crystal, case, theory, remark, result
gas-phase reaction SeHF → SeH + F, -, a collision-limit estimate on ωB97M-V//PBE0-D3(BJ), not checked against measurements, "maximum possible log10 k∞ at 200 °C, k∞ in s⁻¹ -19.6; maximum possible log10 k∞ at 300 °C, k∞ in s⁻¹ -13.4; maximum possible log10 k∞ at 400 °C, k∞ in s⁻¹ -9.1"
gas-phase reaction GeCl3(NMe2) → GeCl3 + NMe2, -, a collision-limit estimate on r2SCAN-D4//PBE0-D3(BJ), not checked against measurements, "maximum possible log10 k∞ at 200 °C, k∞ in s⁻¹ -9.9; maximum possible log10 k∞ at 300 °C, k∞ in s⁻¹ -4.7; maximum possible log10 k∞ at 400 °C, k∞ in s⁻¹ -1.1"
gas-phase reaction Fe(CO)4(CNMe) → Fe(CO)3(CNMe) + CO, CNMe: methyl isocyanide, a collision-limit estimate on CCSD(T)//PBE0-D3(BJ), not checked against measurements; a ground state's spin is unsure; a large T1 diagnostic, "maximum possible log10 k∞ at 200 °C, k∞ in s⁻¹ 0.5; maximum possible log10 k∞ at 300 °C, k∞ in s⁻¹ 3.9; maximum possible log10 k∞ at 400 °C, k∞ in s⁻¹ 6.3"
the gas-phase reaction Si(SiH3)(OMe)3 → Si(OMe)3 + SiH3, -, a collision-limit estimate on CCSD(T)//PBE0-D3(BJ), not checked against measurements, "maximum possible log10 k∞ at 200 °C, k∞ in s⁻¹ -18.7; maximum possible log10 k∞ at 300 °C, k∞ in s⁻¹ -12.3; maximum possible log10 k∞ at 400 °C, k∞ in s⁻¹ -7.8"
gas-phase reaction GaCl(OH)2 → Ga(OH)2 + Cl, -, a collision-limit estimate on ωB97M-V//PBE0-D3(BJ), not checked against measurements, "maximum possible log10 k∞ at 200 °C, k∞ in s⁻¹ -29.0; maximum possible log10 k∞ at 300 °C, k∞ in s⁻¹ -21.0; maximum possible log10 k∞ at 400 °C, k∞ in s⁻¹ -15.4"
gas-phase reaction GeCl(NH2)3 → GeCl(NH2)2 + NH2, -, a collision-limit estimate on ωB97M(2)//PBE0-D3(BJ), not checked against measurements, "maximum possible log10 k∞ at 200 °C, k∞ in s⁻¹ -21.9; maximum possible log10 k∞ at 300 °C, k∞ in s⁻¹ -14.8; maximum possible log10 k∞ at 400 °C, k∞ in s⁻¹ -9.8"
the gas-phase reaction PBr2 → PBr + Br, -, a collision-limit estimate on ωB97M(2)//PBE0-D3(BJ), not checked against measurements, "maximum possible log10 k∞ at 200 °C, k∞ in s⁻¹ -12.9; maximum possible log10 k∞ at 300 °C, k∞ in s⁻¹ -7.9; maximum possible log10 k∞ at 400 °C, k∞ in s⁻¹ -4.4"
gas-phase reaction Ru(acac)2(cod) → Ru(acac)2 + cod, "acac: acetylacetonato, cod: 1,5-cyclooctadiene", a collision-limit estimate on PBE0-D3(BJ), not checked against measurements, "maximum possible log10 k∞ at 200 °C, k∞ in s⁻¹ -1.5; maximum possible log10 k∞ at 300 °C, k∞ in s⁻¹ 2.6; maximum possible log10 k∞ at 400 °C, k∞ in s⁻¹ 5.4"
gas-phase reaction ZnCpCl → ZnCl + Cp, -, a collision-limit estimate on CCSD(T)//PBE0-D3(BJ), not checked against measurements, "maximum possible log10 k∞ at 200 °C, k∞ in s⁻¹ -15.8; maximum possible log10 k∞ at 300 °C, k∞ in s⁻¹ -9.7; maximum possible log10 k∞ at 400 °C, k∞ in s⁻¹ -5.4"
the gas-phase reaction NbH5 → NbH4 + H, -, a collision-limit estimate on CCSD(T)//PBE0-D3(BJ), not checked against measurements, "maximum possible log10 k∞ at 200 °C, k∞ in s⁻¹ -10.4; maximum possible log10 k∞ at 300 °C, k∞ in s⁻¹ -5.8; maximum possible log10 k∞ at 400 °C, k∞ in s⁻¹ -2.6"
gas-phase reaction [GaEt]2 → 2 GaEt, -, a collision-limit estimate on CCSD(T)//PBE0-D3(BJ), not checked against measurements; at the collision or kT/h limit, "maximum possible log10 k∞ at 200 °C, k∞ in s⁻¹ 13.0; maximum possible log10 k∞ at 300 °C, k∞ in s⁻¹ 13.1; maximum possible log10 k∞ at 400 °C, k∞ in s⁻¹ 13.1"
gas-phase reaction CoCl2 → CoCl + Cl, -, a collision-limit estimate on PBE0-D3(BJ), not checked against measurements, "maximum possible log10 k∞ at 200 °C, k∞ in s⁻¹ -29.8; maximum possible log10 k∞ at 300 °C, k∞ in s⁻¹ -21.7; maximum possible log10 k∞ at 400 °C, k∞ in s⁻¹ -16.0"
the gas-phase reaction Nb(NtBu)Cl3 → Nb(NtBu)Cl2 + Cl, -, a collision-limit estimate on r2SCAN-D4//PBE0-D3(BJ), not checked against measurements, "maximum possible log10 k∞ at 200 °C, k∞ in s⁻¹ -31.7; maximum possible log10 k∞ at 300 °C, k∞ in s⁻¹ -23.0; maximum possible log10 k∞ at 400 °C, k∞ in s⁻¹ -16.8"
the gas-phase reaction Mo(C2H4)(CO)5 → Mo(C2H4)(CO)4 + CO, -, a collision-limit estimate on ωB97M(2)//PBE0-D3(BJ), not checked against measurements, "maximum possible log10 k∞ at 200 °C, k∞ in s⁻¹ 1.8; maximum possible log10 k∞ at 300 °C, k∞ in s⁻¹ 4.7; maximum possible log10 k∞ at 400 °C, k∞ in s⁻¹ 6.7"
gas-phase reaction SiH3(hfac) → SiH3 + hfac, hfac: hexafluoroacetylacetonato, a collision-limit estimate on ωB97M-V//PBE0-D3(BJ), not checked against measurements, "maximum possible log10 k∞ at 200 °C, k∞ in s⁻¹ -25.7; maximum possible log10 k∞ at 300 °C, k∞ in s⁻¹ -17.9; maximum possible log10 k∞ at 400 °C, k∞ in s⁻¹ -12.3"
gas-phase reaction SbCl3(NH3) → SbCl3 + NH3, -, a collision-limit estimate on CCSD(T)//PBE0-D3(BJ), not checked against measurements, "maximum possible log10 k∞ at 200 °C, k∞ in s⁻¹ 12.4"